Y2Au4Al (space group R-3m, rhombohedral) by r²SCAN => permittivity at 633 nm (ε1) -3.3, permittivity at 633 nm (ε2) 13
La2Ag2Sn (space group P4/mbm) by r²SCAN => permittivity at 633 nm (ε1) -2.1, permittivity at 633 nm (ε2) 18
La2Au4Ga3Bi (space group P-4m2) by r²SCAN => permittivity at 633 nm (ε1) -3.6, permittivity at 633 nm (ε2) 18
MnAg3Au4 (space group I4/mmm) by r²SCAN => permittivity at 633 nm (ε1) -13, permittivity at 633 nm (ε2) 7.7
Sr2ScPt4Si3 (space group P-4m2, tetragonal) by r²SCAN => permittivity at 633 nm (ε1) -3.5, permittivity at 633 nm (ε2) 9.5
YCu4Sn (space group F-43m, cubic) by r²SCAN => permittivity at 633 nm (ε1) -16, permittivity at 633 nm (ε2) 44
HfNb3Mn4 (space group P4/mmm, tetragonal) by r²SCAN => permittivity at 633 nm (ε1) 18, permittivity at 633 nm (ε2) 39
MgCu3Zn3 (space group P63/m) by r²SCAN => permittivity at 633 nm (ε1) -14, permittivity at 633 nm (ε2) 7.0
La8Au2Zn (space group C2/m, monoclinic) by r²SCAN => permittivity at 633 nm (ε1) -12, permittivity at 633 nm (ε2) 23
BaZn (space group Pm-3m) by r²SCAN => permittivity at 633 nm (ε1) -2.8, permittivity at 633 nm (ε2) 13
LaScRu (space group P4/nmm) by r²SCAN => permittivity at 633 nm (ε1) 2.3, permittivity at 633 nm (ε2) 26
Ti6PtTe2 (space group P-62m, hexagonal) by r²SCAN => permittivity at 633 nm (ε1) -3.1, permittivity at 633 nm (ε2) 23
SmPdTl (space group P-62m) by r²SCAN => permittivity at 633 nm (ε1) 2.6, permittivity at 633 nm (ε2) 22
Y6Ge2AsS3 (space group C2/m) by r²SCAN => permittivity at 633 nm (ε1) 5.3, permittivity at 633 nm (ε2) 9.0
Ti2Ru5B4 (space group Pbam, orthorhombic) by r²SCAN => permittivity at 633 nm (ε1) 18, permittivity at 633 nm (ε2) 23
YCuAs2 (space group I4/mmm, tetragonal) by r²SCAN => permittivity at 633 nm (ε1) 3.1, permittivity at 633 nm (ε2) 13
Sr2Pd6BiSb (space group C2/m, monoclinic) by r²SCAN => permittivity at 633 nm (ε1) -1.6, permittivity at 633 nm (ε2) 16
Sc8GeAs3Se4 (space group R-3m, rhombohedral) by r²SCAN => permittivity at 633 nm (ε1) 6.6, permittivity at 633 nm (ε2) 9.0
Sr2Au3Ga4Si (space group P-4m2, tetragonal) by r²SCAN => permittivity at 633 nm (ε1) -11, permittivity at 633 nm (ε2) 15
Nb2CAs MAX phase by r²SCAN => permittivity at 633 nm (ε1) -1.6, permittivity at 633 nm (ε2) 22
La4Ir2Ge (space group I-42d, tetragonal) by r²SCAN => permittivity at 633 nm (ε1) 6.1, permittivity at 633 nm (ε2) 23
ordered Ba0.5Ca0.5AuP (space group P-3m1, trigonal) by r²SCAN => permittivity at 633 nm (ε1) 12, permittivity at 633 nm (ε2) 11
Er2Os3Ga10 (space group P4/mbm, tetragonal) by r²SCAN => permittivity at 633 nm (ε1) 14, permittivity at 633 nm (ε2) 16
SrRhPd2Ga4 (space group R-3m, rhombohedral) by r²SCAN => permittivity at 633 nm (ε1) -1.2, permittivity at 633 nm (ε2) 11